With r2SCAN ΔSCF, we obtain for an O atom (of a hydroxyl; neighbours Zn at 2.04 Å (which has 5 O), Ga at 2.06 Å (5 O), Zn at 2.15 Å (6 O); H at 0.972 Å; 0.97 Å from the defect) at interstitial H (charge -1; as a hydroxyl; nearest metals Zn at 2.5 Å, Zn at 2.6 Å, Ga at 2.7 Å, Zn at 2.8 Å and Ga at 3.2 Å) in amorphous InGaZnO<sub>4</sub> generated with a cooling rate of 3 K/ps (remark: a learned potential made the glass; metals trap two of the electrons, and in HSE06 such forms are almost never as stable as charge +1; includes a lasting rearrangement of the glass; without the cell's charged background, about 0.2 eV higher per unit of positive charge) a core-level O 1s binding-energy shift (relative to its element's mean in the defect-free film) of 1.23 eV.

Calculations on gaseous ZrH2Cl (name: chlorodihydridozirconium) with ωB97M-V without VV10//ωB97X-D3(BJ) (remark: not checked against measurements; a structure keeps a stray imaginary mode) yield a mean static electronic polarizability of 10.3 Å³.

Calculations on the reaction [C2H3O2]* + Ru(tmm)(CO)3 → [C2H3O2]Ru(tmm)(CO)2* + CO (Ru(tmm)(CO)3 = tricarbonyl(trimethylenemethane)ruthenium) at a full inhibitor layer of acetic acid (bound by AcOH → C2H3O2* + ½ H2; 7.6 per nm²) on clean Ru(0001) (supercell area of 1.57 nm²) with rev-vdW-DF2//r2SCAN+rVV10 (remark: not checked against measurements) yield a reaction energy (from the separated reactants to the adsorbed products) of 1.48 eV and a reaction energy (from the separated reactants to the separated products) of 1.60 eV.

With B2GP-PLYP-D3(BJ)//ωB97X-D3(BJ), we obtain for the gas-phase ion-pair formation e⁻ + NbMe3 → NbMe2⁺ + CH3⁻ + e⁻ (remark: not checked against measurements) a thermochemical threshold energy at 0 K of 9.40 eV.

With HSE06 on r2SCAN geometries, we obtain for a Zn atom (bonded to 4 O; 3.91 Å from the defect) at an O vacancy (charge 0; the missing O was bonded to 2 In and 2 Zn; nearest metals Zn at 1.8 Å, In at 1.9 Å, Zn at 2.2 Å, In at 2.5 Å and In at 2.9 Å) in a-In–Ga–Zn–O with cation ratio In:Ga:Zn = 2:1:2 (remark: such values missed their lab check; a learned potential made the glass; it may ionize in a larger cell) a quadrupole coupling C_Q of ⁶⁷Zn of -26.4 MHz.

Calculations on the gas-phase dissociative ionization e⁻ + AsH2Me → AsH2 + CH3⁺ + 2 e⁻ with ωB97M-V//ωB97X-D3(BJ) (remark: not checked against measurements) yield a thermochemical threshold energy at 0 K of 12.38 eV.

Calculations on the reaction AsH2* + H* → AsH* + H2(g) (elimination from an adsorbed fragment; the group's H leaves with the other site's H) at two bonded surface atoms (Si-AsH2 and Si-H) on H-terminated Si(110) (except at the reaction site) (simulation cell of area 1.25 nm²) with r2SCAN+rVV10 (remark: not checked against measurements; a spin crossing wasn't calculated) yield an activation barrier of 2.06 eV and an overall barrier (largest rise from any state to a later one, desorption included) of 2.06 eV.

Calculations on P substituting for S in free-standing monolayer 2H-MoS<sub>2</sub> with hybrid DFT (HSE06) (remark: a lower bound, as the guest's own compounds aren't counted; not checked against measurements) yield a formation energy when neutral (Mo-rich, with P from black P) of 0.62 eV and a formation energy when neutral (S-rich, with P from black P) of 2.08 eV.

Calculations on Li<sub>2</sub>AgAl (space group F-43m) with DFT (r2SCAN) (remark: not checked against measurements) yield a ballistic conductance per area (across the (001) plane) of 0.850 ×10¹⁵ S/m², a ballistic conductance per area (across the (110) plane) of 0.827 ×10¹⁵ S/m², a ballistic conductance per area (across the (111) plane) of 0.855 ×10¹⁵ S/m² and a ballistic conductance per area (mean over all planes) of 0.844 ×10¹⁵ S/m².

With optB88-vdW//rev-vdW-DF2, we obtain for the ALD surface step N<sub>2</sub>H<sub>4</sub>* + Cl* → NH<sub>2</sub>NH* + HCl* on Mo(110) with 5.3 nm⁻² of preadsorbed Cl (A = 1.12 nm²) (remark: the same calculation in rev-vdW-DF2 missed its lab check on clean surfaces' barriers; the layer rearranges into a higher form than its reference, and a lower one may exist) an activation barrier from the separately adsorbed reactants of 1.36 eV.

With transition-state theory on ωB97M-V//r2SCAN+rVV10, we obtain for the reaction [C5H9O2]* + Mo(CO)6 → [C5H9O2]Mo(CO)5* + CO at a full inhibitor layer of pivalic acid (bound by tBuCOOH + OH* → C5H9O2* + H2O; 2.8 per nm²), less one molecule per cell, on a-SiO<sub>2</sub> with a surface OH coverage of 4.1 per nm² (1.45 nm² periodic slab, gas held at 10 Pa) (remark: not checked against measurements; an unconfirmed saddle; one patch of a glass that a learned potential made; the slab has a lower form; with estimated vibrations) a Arrhenius activation energy of the reaction from the adsorbed state (250 °C) of 1.29 eV, a log10 of the rate constant of the reaction from the adsorbed state in s⁻¹ (250 °C) of 0.3, a log10 of the reverse rate constant in s⁻¹ (250 °C) of 7.9 and a log10 of the reaction probability per collision (250 °C) of -10.3.

With r2SCAN+rVV10, we obtain for a C atom (bonded to 3 H and C) of intact adsorbed HexSH on clean W(110) (adsorbed at a surface density of 0.88 × 10¹⁴ per cm²) (remark: at best metastable, as a reacted form is lower) a shortest bond length C-H of 1.09 Å, a longest bond length C-H of 1.10 Å, a bond length C-C of 1.52 Å and a height above the adsorbate-free surface's top heavy atom of 3.7 Å.

With transition-state theory on r2SCAN+rVV10, we obtain for the reaction O-H* + Hf(NMe2)4 → O-Hf(NMe2)3* + HNMe2 (Hf(NMe2)4 = tetrakis(dimethylamido)hafnium) at a full inhibitor layer of butanethiol (bound by BuSH + OH* → C4H9S* + H2O; 3.1 per nm²) on a-Ta<sub>2</sub>O<sub>5</sub> with a surface OH coverage of 4.7 per nm² (1.27 nm² periodic slab, gas held at 10 Pa) (remark: not checked against measurements; from a constrained structure, not a true saddle; one patch of a glass that a learned potential made; the slab has a lower form; with estimated vibrations) a log10 of the net rate per site in s⁻¹, ignoring competing reactions (150 °C) of -1.4, a log10 of the net rate per site in s⁻¹, ignoring competing reactions (250 °C) of -2.4 and a log10 of the net rate per site in s⁻¹, ignoring competing reactions (350 °C) of -3.1.

Calculations on a Sc<sub>In</sub> center in c-indium sesquioxide (6-fold O-coordinated In site, mean distance 2.19 Å, total magnetic moment 1 μB for q = +1 and 0 μB for q = 0) with hybrid DFT (HSE06) (remark: such barriers missed their lab check, and real ones can be far lower) yield a classical capture barrier from the configuration-coordinate curves (electron capture at charge +1) of 0.29 eV.

With rev-vdW-DF2, we obtain for Al(CH3CH(CH3)O)(N(CH3)2)2 adsorbed on Al-terminated Al3Ti(110) (remark: this method missed its lab check on binding energies) a harmonic free energy of adsorption at 10 Pa (200 °C) of -1.27 eV, a harmonic free energy of adsorption at 10 Pa (300 °C) of -0.91 eV and a harmonic free energy of adsorption at 10 Pa (400 °C) of -0.56 eV.

Calculations on the aqueous conversion of [TiO(C2H3O2)(H2O)4]⁺ (distorted pentagonal bipyramidal, singlet, ligand bound by 2 carboxyl O) to [Ti(C2H3O2)(OH)2(H2O)2]⁺ (octahedral, singlet, ligand bound by 2 carboxyl O) (balanced by liquid water; ligand, in any protonation state: acetate) with LC-ωPBE-D3(BJ)/SMD//B3LYP-D4 with no outer waters (remark: not checked against measurements) yield a standard Gibbs energy change at 25 °C of 1.3 kJ/mol.

With harmonic transition-state theory on r2SCAN+rVV10//rev-vdW-DF2, we obtain for SiH<sub>2</sub>* → SiH* + H* on the Si-terminated tetragonal MoSi<sub>2</sub>(112) surface (remark: the same calculation in rev-vdW-DF2 missed its lab check on barriers; the surface itself rearranges; no saddle, as the path falls straight to the products) a log10 of the forward rate constant in s⁻¹ (200 °C) of 6.7, a log10 of the forward rate constant in s⁻¹ (300 °C) of 7.7, a log10 of the forward rate constant in s⁻¹ (400 °C) of 8.4 and a log10 of the backward rate constant in s⁻¹ (300 °C, per site at unit coverages) of 5.3.

With RPBE + harmonic transition-state theory on rescaled r2SCAN geometries and vibrations, we obtain for O hopping between interstitial positions in iridium (space group Fm-3m) (remark: the same calculation in r2SCAN missed its lab check on diffusivities; most of the impurity would be trapped at vacancies, so a measured diffusivity would be lower) a log10 of the diffusivity in m²/s (100 °C) of -35.9, a log10 of the diffusivity in m²/s (400 °C) of -22.6, a log10 of the diffusivity in m²/s (800 °C) of -16.5, an activation energy of diffusion (Arrhenius slope at 400 °C) of 2.21 eV and a log10 of the diffusion prefactor D0 in m²/s (400 °C) of -6.1.

Calculations on InGaZnO<sub>4</sub>:Ge (R3m, 25% substitution on the In site, [Ge] = 3.1×10²¹ cm⁻³) (periodically doped crystal, Ga and Zn segregated by layer, neutral dopants, cell held at the pristine r2SCAN size and shape, no spin-orbit interaction) with LAK on r2SCAN geometries (remark: not checked against measurements) yield a number of free electrons per dopant of 1.

Calculations on a lone platinum (Pt) atom on free-standing pristine monolayer 1H-MoS<sub>2</sub>, lattice stretched 2% in both in-plane directions (TS for passing through the sheet) with r2SCAN+rVV10 yield a distance from the sheet's mid-plane of 0.27 Å, a Bader charge of Pt of -0.07 e, a Hirshfeld moment of Pt of 0.15 μB, a net spin moment of 0 μB, a shortest Pt-S distance of 2.27 Å and a shortest Pt-Mo distance of 2.47 Å.

Calculations on polar orthorhombic (Pca21) HfO<sub>2</sub> with Ca on 6.25% of the cation sites and compensating vacancies on 3.12% of the O sites (biaxially strained (0%) (001) film, one Hf<sub>30</sub>Ca<sub>2</sub>O<sub>62</sub> special quasi-random supercell, monodomain state, direction 1 the long axis and direction 3 the polar axis, with P measured from fluorite) with r2SCAN+rVV10 (remark: not checked against measurements) yield a piezoelectric constant e33 of -1.18 C/m², a piezoelectric constant e31 of -1.13 C/m², a piezoelectric constant e32 of -1.41 C/m², a piezoelectric constant e15 of -0.18 C/m² and a piezoelectric constant e24 of 0.52 C/m².

Calculations on a N<sub>i</sub> center in elemental iron (space group Im-3m) (ferromagnetic, energetically preferred site, N with 6 Fe neighbors) with RPBE yield a shortest N-Fe distance of 1.77 Å and a distance of N from the nearest ideal Fe site of 1.43 Å.

With transition-state theory with Eckart tunneling on r2SCAN-D4//ωB97X-D3(BJ), we obtain for the gas-phase protolysis Zn(CH3)2 + HCl → Zn(CH3)Cl + CH4 (remark: the same calculation in ωB97M-V missed its lab check on rates) a log10 of the rate constant in cm³ molecule⁻¹ s⁻¹ (100 °C, high-pressure limit) of -14.1, a log10 of the rate constant in cm³ molecule⁻¹ s⁻¹ (200 °C, high-pressure limit) of -13.8, a log10 of the rate constant in cm³ molecule⁻¹ s⁻¹ (300 °C, high-pressure limit) of -13.5 and a log10 of the rate constant in cm³ molecule⁻¹ s⁻¹ (400 °C, high-pressure limit) of -13.3.

Calculations on SiH<sub>2</sub>Br<sub>2</sub> on a C54 TiSi<sub>2</sub>(131) surface terminated by both Si and Ti atoms (indexed with a < b < c) with detailed balance with unit sticking on r2SCAN+rVV10//rev-vdW-DF2 (remark: the same calculation in rev-vdW-DF2 missed its lab check on binding energies; an adsorbate has partly split; some starts fell apart, so it may be short-lived) yield a log10 of the desorption rate constant in s⁻¹ (200 °C) of -3.5, a log10 of the desorption rate constant in s⁻¹ (300 °C) of 0.0 and a log10 of the desorption rate constant in s⁻¹ (400 °C) of 2.5.